Calculated properties

With rev-vdW-DF2, we obtain for Pt3O4 [Pm-3n] (remark: open d shells are described poorly without a U) a maximum phonon frequency without non-analytical term correction (NAC) of 656 1/cm, a zero-point vibrational energy of 0.063 eV atom⁻¹ and a S_vib at 298 K per mole of formula units of 168.3 J/(mol K). Calculations on the gas-phase dissociative electron attachment e⁻ + Mo(NtBu)2(NH2)2 → Mo(NtBu)(NH2)2⁻ + NtBu with r2SCAN-D4//ωB97X-D3(BJ) (remark: not checked against measurements) yield a 0 K thermochemical threshold energy of 4.26 eV. Calculations on an isolated slab with 6 metal-atom layers built from bulk P42/nmc ZrO2 in the (110) orientation (lattice allowed to relax in the film plane, areas evaluated as cut, nothing adsorbed, axes of the 3.6 × 3.6 × 5.2 Å cell) with r2SCAN+rVV10 (remark: not checked against measurements; the k-mesh can miss a band edge) yield a two-surface average ionization energy (IE) of 7.64 eV, an Eea averaged over the two sides of 3.85 eV and a calculated bandgap (counting any surface states) of 3.79 eV. Calculations on a threefold-coordinated Si atom with one dangling bond and three N neighbours, near the interface between Si3N4 and the polar faces of Al0.25Ga0.75N (1.0 Å into the amorphous Si3N4 from interface 2, the N face, (000-1), of Al0.25Ga0.75N against Si3N4, total charge 0, reaction: Si-H → bare Si + H on a nearby anion) with RPBE + transition-state theory with a kT/h prefactor (remark: one path at one site in one model; a route with other bond changes is lower; not checked against measurements) yield a lg(kf/s⁻¹), ZPE-corrected, at 125 °C of -20.0, a lg(kf/s⁻¹), ZPE-corrected, at 400 °C of -6.3, a decadic logarithm of the ZPVE-corrected rate constant of the reverse reaction in s⁻¹ at 125 °C of -2.3 and a decadic logarithm of the ZPVE-corrected rate constant of the reverse reaction in s⁻¹ at 400 °C of 4.1. With rev-vdW-DF2, we obtain for the Langmuir–Hinshelwood reaction between TiCl2* and H* giving TiCl* and HCl* on Si-terminated TiSi(210) (axis convention b < c < a) (remark: this method missed its lab check; a stray imaginary mode, so a lower structure may lie near; no saddle was found on the path) an Ea along the proposed path (from separately adsorbed reactants) of 2.61 eV. Calculations on a substitutional fluorine impurity (F_O) in amorphous In-Ga-Zn-O of composition In:Ga:Zn = 1:2:1 (charge -1, as a fluoride ion, with two electrons trapped near it, with F bonded to Zn at 1.95 Å, In at 2.16 Å) with r²SCAN (remark: a learned potential made the glass; in a larger cell the conduction band may take its electrons) yield a highest harmonic frequency from a partial Hessian of the defect atoms only of 356 1/cm and a Bader charge q_Bader of that F of -0.79 e. Calculations on a C atom (bonded to H, 2 C and Ru; one of 5 alike) of intact adsorbed Ru(EtCp)2 on bare Ru(0001) slab (at a coverage of 0.99/nm²) with r2SCAN on r2SCAN+rVV10 geometries (remark: at best metastable, as a reacted form is lower; the hole is probably overscreened in this small cell; a charge-transfer final state, so the main line may lie higher) yield a final-state Bader charge of C, including the core-hole charge of -1.23 e and a screening electrons gained by the adsorbate with the core hole (Bader count, which overstates charge transfer) of 0.70. With r2SCAN + T-matrix and Boltzmann transport, we obtain for substitutional F on the P site (F_P) in zinc-blende InP (neutral, off-site F, vacancy–interstitial-like, defect concentration 1×10²⁰ cm⁻³, 300 K, RTA) (remark: this method missed its lab check; rough, as an atom is too loosely held to be harmonic) a vibrational frequency below which modes carry 50% of the phonon heat flux of 0.72 THz and a phonon mean free path at 50% cumulative thermal conductivity of 690 nm. With ωB97M-V//ωB97X-D3(BJ), we obtain for the gas-phase dissociation IrCp(C2H4)⁺ → IrCp⁺ + C2H4 (remark: not checked against measurements) an energy change on dissociation at 0 K of 2.44 eV. With r2SCAN+rVV10, we obtain for an N atom (in N2; bonded to N, and to Ta of the surface) of reacted N2O (split into N2 (on Ta) and O (on Ta)) on TaN(100) (cubic, clean, distorted) (at a coverage of 0.65/nm²) (remark: the thin slab distorts; the surface is metastable, as it has a lower form; other products may be lower) a N-N bond distance of 1.11 Å, an interatomic distance of the N-Ta bond (adsorbate to substrate) of 2.12 Å and a z coordinate relative to the highest non-hydrogen atom of the slab without adsorbate of 1.5 Å. Calculations on an O atom (neighbours Zn at 1.96 Å (which has 4 O), Zn at 2.10 Å (5 O), In at 2.12 Å (4 O), In at 2.22 Å (6 O); 3.19 Å from the defect) at an O vacancy (charge +1; the missing O was bonded to 3 In and 1 Zn; nearest metals In at 2.0 Å, In at 2.3 Å, Zn at 2.4 Å, In at 2.4 Å and Zn at 3.2 Å) in amorphous mixed oxide of indium, gallium and zinc in the atomic proportions 4:1:1 with r²SCAN (remark: not checked against measurements; a learned potential made the glass; it may ionize in a larger cell; this form is never the stable one in HSE06) yield a ¹⁷O isotropic hyperfine coupling constant of -39.5 MHz, a ¹⁷O HFC tensor principal value of least magnitude of -31.9 MHz, a ¹⁷O HFC tensor principal value of intermediate magnitude of -32.2 MHz and an oxygen-17 principal hyperfine parameter A of largest magnitude of -54.5 MHz. With r2SCAN+rVV10, we obtain for polar orthorhombic (Pca21) Hf0.5Zr0.5O2 with Y on 18.8% of the cation sites and compensating vacancies on 4.69% of the O sites (stress-free, one quasi-random Hf13Zr13Y6O61 cell) (remark: the polar phase is strongly distorted; a more distorted form of the stress-free polar phase is lower) a V/N_cation of 34.41 Å3 and a mean polar shift of the anions from ideal fluorite positions of 0.204 Å. With TASK, we obtain for Zn on Al's site near the interface of amorphous Al2O3 on amorphous InGaZn4O7 (0.4 Å into the amorphous InGaZn4O7 from interface 1, at a site bonded to 5 O) (remark: one site in one model; one charge is only metastable; the glass itself may hold the carrier; the same calculation in HSE06 missed its lab check) a defect level (0/-1) above EV of a-InGaZn4O7 of -0.09 eV. With r²SCAN, we obtain for a Ga atom (bonded to 4 O; 2.45 Å from the defect) at interstitial H (charge -1; as a hydroxyl; nearest metals Zn at 2.3 Å, Ga at 2.5 Å, Ga at 2.5 Å, Zn at 2.6 Å and Zn at 2.8 Å) in amorphous mixed oxide of indium, gallium and zinc in the atomic proportions 2:1:2 (remark: such values missed their lab check; a learned potential made the glass; metals trap two of the electrons, and in HSE06 such forms are almost never as stable as charge +1) a NQCC C_Q for Ga-71 of 12.8 MHz and a η (EFG) of 0.32. With RPBE//r2SCAN+rVV10, we obtain for the reaction Si2H6(g) → SiH3* + SiH3* (dissociative adsorption; the two halves go to facing atoms of two dimer rows) at whichever two nearby dimer atoms give the lowest path (bare Si and bare Si) on clean Si(001)-(2×1) under −1.5% biaxial strain (2.29 nm² slab cell) (remark: not checked against measurements; a state with two lone dangling bonds may have a lower, spin-polarized form) a ΔE_rxn from the separated reactants to the product of -1.12 eV. Calculations on the reaction [Hg(NH3)(H2O)5]²⁺ + NH3 ⇌ [Hg(NH3)2(H2O)2]²⁺ + 3 H2O in aqueous solution with ωB97M-V/SMD//B3LYP-D4 with 12 explicit outer waters (remark: this method missed its lab check; the method's mean absolute error on like measurements is 1.8 log units) yield a log K for binding at 25 °C of 8.6 and a ΔrG⦵(25 °C) of -49.3 kJ mol⁻¹. Calculations on the gas-phase reaction Ga(OEt) → Ga(OH) + C2H4 with PBE0-D3(BJ) yield a modulus of the imaginary harmonic frequency of the transition structure of 1947 1/cm, a RTS(C-H) for bond breaking of 1.435 Å, a RTS(O-C) for bond breaking of 1.824 Å and a d(O-H) of the forming bond in the transition state of 1.229 Å. With r2SCAN+rVV10, we obtain for aniline adsorbed on Mo(110), with half a layer of O in threefold hollows (2×1) (1.12 nm² cell) a change in the surface-normal dipole moment per cell on adsorption, positive if its positive end is on the vacuum side of 0.59 e Å, a ΔWF upon adsorption of -0.95 eV, a ZPE correction to E_ads of 0.07 eV and a harmonic ΔS of adsorption at 250 °C and 1 bar of -186 J/(mol K). Calculations on one NH3 molecule in amorphous sp²-bonded BN (at one cell's bottleneck, in a ring of 8 B and 8 N atoms, centred 2.24 Å from the nearest atom of the undisturbed glass, closest contact H to N 2.07 Å) with rev-vdW-DF2 on r2SCAN+rVV10 geometries (remark: not checked against measurements; the glass is a bond-switching model; for the intact gas, which may also react with the glass; a lower path may be missing) yield a permeation barrier (highest point on the lowest-barrier path through the glass, relative to the free gas) of 1.44 eV and a diffusion barrier (highest point on the lowest-barrier path through the glass, relative to the lowest-energy site) of 3.07 eV. With r²SCAN, we obtain for wurtzite AlN with Ca on 4.17% of the cation sites and Ge on 4.17% of the cation sites (stress-free, one quasi-random Al44Ca2Ge2N48 cell) (remark: the same calculation in r2SCAN+rVV10 missed its lab check) a kt2 (electromechanical coupling) of 6.4 %. With LAK on r2SCAN geometries, we obtain for an O atom (bonded to 1 In, 2 Ga and 1 Zn; 3.91 Å from the defect) at interstitial H (charge -1; as H on metal; nearest metals Ga at 1.9 Å, In at 1.9 Å, Ga at 3.2 Å, Ga at 3.2 Å and Ga at 3.4 Å) in InGaZnO4 in the amorphous state (remark: such values missed their lab check; a learned potential made the glass; usually not the lowest form at this charge; includes a lasting rearrangement of the glass) a ¹⁷O NMR quadrupolar coupling parameter C_Q of -2.11 MHz. With TASK, we obtain for an O vacancy with added S near the interface of amorphous HfO2 on amorphous InGaZn4O7 (0.2 Å into the amorphous HfO2 from interface 1) (remark: one site in one model; includes a wider rearrangement of the stack; the same calculation in HSE06 missed its lab check) a defect level (+4/0) above EV of a-InGaZn4O7 of 1.39 eV. Calculations on the aqueous cleavage of the Si-O bond of Si(OSiH3)(OH)2-OSiH3 (a cluster model of SiO2) by HF (1 further explicit water, etchant at 1 mol/L, associative path) with ωB97M-V/C-PCM//B3LYP-D4 (remark: this method missed its lab check; in ωB97M-V/SMD it lies below a neighboring minimum, so is no barrier from that side) yield a ΔG‡ for Si-O bond cleavage via TS3 measured from the separated reactants at 25 °C of 37.5 kJ mol⁻¹. Calculations on a free-standing 0.65 nm diameter [100] nanowire of Ta [Im-3m] (6 atoms per repeat) with RPBE on rescaled r2SCAN geometries (remark: not checked against measurements) yield a per-atom excess energy E_exc vs. bulk (0 K) of 1.633 eV atom⁻¹ and an energy relative to bulk, normalised to the nominal surface area (T = 0 K) of 2.29 J/m². Calculations on the reaction Ni* + H(Me2amd)(g) → Ni(Me2amd)* + H* (on O) (Me2amd = N,N'-dimethylacetamidinate) at a top Ni atom (originally bonded to 5 O) on bare NiO(100) (1.38 nm² cell) with HSE06-D3(BJ)//r2SCAN+rVV10 (remark: not checked against measurements) yield a ligand uptake energy (negative = exothermic) of -1.27 eV. Calculations on KNb4O5F [P4/mmm] (r2SCAN structure) with PBEsol + Boltzmann transport with a constant relaxation time (remark: the same calculation in r2SCAN missed its lab check on Hall coefficients for a constant mean free path; a component's sign depends on the scattering that is assumed; so anisotropic that a polycrystal's value can lie far from the mean) yield an ordinary RH at 295 K (H ∥ a, low-field limit, negative if electron-like) of -6.84 ×10⁻¹⁰ m³/C, a low-field ordinary Hall coeff. (295 K, B ∥ c, n-type negative) of 0.811 ×10⁻¹⁰ m³/C and an ordinary Hall effect (OHE) coefficient averaged over orientations at 295 K (weak field, negative for electrons) of -4.29 ×10⁻¹⁰ m³/C. With GGA-PBEsol, we obtain for B2 RhBe (remark: not checked against measurements) a product of bulk resistivity and electron mean free path, ρ₀λ, for constant mean free path of 5.23 ×10⁻¹⁶ Ω m². Calculations on GaMe3 adsorbed on chlorinated rutile TiO2(110), with 2.6 terminal Cl and 2.6 bridging Cl per nm² (coverage 0.87 per nm², reacted: split into GaCH3 (on Cl and O) and C2H6 (unbound), 2 Ga-C bonds opened and 1 C-C bond formed) with r2SCAN+rVV10 (remark: not checked against measurements; electrons probably enter the slab's conduction band, so it's sensitive to the cell and method; depends on the slab's thickness; other products may be lower) yield a reactive adsorption energy from the gas (negative if exothermic) of -2.72 eV. Calculations on adsorbed Si2Cl6 on the Ni-terminated (100) surface of δ-Ni2Si (axis convention b < a < c) with detailed balance with unit sticking on r2SCAN+rVV10//rev-vdW-DF2 (remark: the same calculation in rev-vdW-DF2 missed its lab check on binding energies) yield a lg(k_des/s⁻¹) at T = 200 °C of 3.8, a lg(k_des/s⁻¹) at T = 300 °C of 6.1 and a lg(k_des/s⁻¹) at T = 400 °C of 7.7. With PBE0-D3(BJ) on a saddle from the learned potential OrbMol-v2, we obtain for the silyl-transfer reaction RuCl4 + SiH4 → Ru(SiH3)Cl3 + HCl in the gas phase (remark: not checked against measurements; DFT didn't confirm this saddle; a ground state's spin is unsure) a saddle-point electronic energy on the singlet PES relative to the reactant asymptote of 72.4 kJ mol⁻¹ and a transition-state electronic energy relative to the separated reactants (triplet path) of -6.4 kJ/mol. With CCSD(T)//ωB97X-D3(BJ), we obtain for the Si(OSiH3) + H⁺ + 2e⁻ channel in the electron ionization of gas-phase SiH(OSiH3) (remark: not checked against measurements) a 0 K thermochemical threshold energy of 16.75 eV. With r2SCAN+rVV10, we obtain for GaEt3 adsorbed on TiN(111), with a full layer of O in the places of the next N, and H on one O in three (coverage 1.08 per nm², intact) (remark: an idealized termination) a net QTAIM charge of the adsorbate of 0.01 e and an adsorbate-induced work-function shift, Δφ of 0.64 eV.